formula; symmetry; system; theory; remark; surface energy per unit area [J/m2]
Be2 Ge1 P4 Si1; I4̄2m, #121; (1 1 0) surface plane; r2SCAN+rVV10; may be polar; 1.48
O5 Sc2 Ti1; P2₁/m, #11; (0 0 1) surface plane; r2SCAN; -; 0.91
Rh2GaAl; Fm-3m; (210) surface; r2SCAN; -; 1.97
Ge2 Os5 Ti3; I4/m, #87; (1 2 0) surface plane; r2SCAN; -; 2.66
garnet-type Sr₃In₂Ge₃O₁₂; -; (1 0 0) surface plane; r2SCAN+rVV10; may be polar; 1.59
Gd2 O7 Si2; P2₁/c, #14; (1 0 1̄) surface plane; r2SCAN; -; 0.73
La1 Rh1; P6₃/mmc, #194; (0001) surface plane; r2SCAN; -; 0.41
In8 Ni1 Se6; Pnnm, #58; (0 1 0) surface plane, no spin; r2SCAN+rVV10; -; 0.52
IrGa2; Fm-3m; (331) surface; r2SCAN; -; 1.19
Pd2 Zn1 Zr6; I4/mmm, #139; (1 0 9) surface plane; r2SCAN; -; 1.65
Ga2 Pt3 Te2; R3̄m, #166; (101̄4) surface plane; PBEsol; perhaps lowered by a distortion; 0.56
CuHg2InS4; Pmn21; (100) surface; r2SCAN; -; 0.34
As4 C16 Hf15 Ti4; P6₃mc, #186; (0001) surface plane; r2SCAN+rVV10; -; 1.36
S1 Se1 Si2 Te2; C2, #5; (1 1 0) surface plane; r2SCAN+rVV10; -; 0.49
CsPt2Al2; R-3m; (11-23) surface; r2SCAN+rVV10; -; 0.39
Mn1 O1; I4̄m2, #119; (3 0 1) surface plane; r2SCAN; may be polar; 1.25
Ba16 O24 Pb1 Pt7; Amm2, #38; (0 1 0) surface plane; r2SCAN; -; 1.13
Al1 Au1 Pd2; P4/mbm, #127; (1 1 0) surface plane; r2SCAN; -; 1.61
NaY2Rh2O7; Cmc21; (111) surface; r2SCAN+rVV10; may be polar; 1.57
La5 Nd3 O12; I2₁2₁2₁, #24; (1 1 1) surface plane; r2SCAN; -; 0.82
TiTa2N5; Cmcm; (110) surface; r2SCAN; -; 0.16
MgMo3B8; C2/m; (112) surface; r2SCAN; -; 1.68
RbNaGe2O5; Pna21; (201) surface; r2SCAN; -; 0.50
Cu5MnSe4; Imma; (110) surface; r2SCAN; -; 0.40
Li2NbNi5Sb2; I4/mmm; (001) surface, no spin; r2SCAN; -; 0.27
Zr₂InC MAX phase; -; (101̄1) surface plane; PBEsol; -; 1.99
Al2 Ni3 Si3; R3̄m, #166; (101̄4) surface plane, no spin; r2SCAN; -; 1.52
Mg11V10O21; Cm; (011) surface; r2SCAN; may be polar; 1.90
B4 Re3; P3̄m1, #164; (101̄2) surface plane; r2SCAN; -; 3.62
Fe1 Re1 V6; I4/mmm, #139; (1 1 4) surface plane; r2SCAN; -; 2.90
Ba2PdGaO2; P4/nmm; (111) surface; r2SCAN; -; 0.63
Ag1 In23 S48 Sb8; Pm, #6; (0 1 1) surface plane; r2SCAN; -; 0.29